chalcopyrite MgGeP₂ / LDA / hole mass (harmonic mean over directions): 0.260 m_e
AlNi₄Y₂Si₃ (space group P-4m2), -1.6% isotropic strain within the (001) plane / PET-OMat-S (machine-learned potential) / energy relative to the unstrained cell: 3.424 meV/atom / mean in-plane stress, positive in tension: -2.296 GPa